[MGGAC] ordered CdS0.8Se0.2 [I4/m]: calculated VBM–CBM gap = 1.27 eV